First-principles data

[DFT-r2SCAN] orthorhombic K2 Mo1 O8 P1 Yb1 (space group Ibca): a-axis electron effective mass = 44 m_e